Simulation summary

Measurements on NaCl (Fm-3m) find a band gap of 8.5 eV (NaCl type). Calculations on rock-salt sodium chloride with HSEsol yield a computed direct gap E_g,dir of 6.399 eV. With HSEsol, we obtain for ordered Mg0.75Zn0.25O (space group P4/mmm, tetragonal) a computed direct gap E_g,dir of 5.258 eV.